crystal; space group; method; VB effective density of states at 300 K [cm⁻³]; energy separation to the next valence band of the same spin [eV]; magnitude of the VBM offset between spin channels [eV]
LaNbVO6; C2; r2SCAN+U; 1.4e+21; 1.52; 1.53